Computed values

When diamond(100) covered by VRh is calculated with r2SCAN, the energy per unit interface area is 3.46 J/m^2.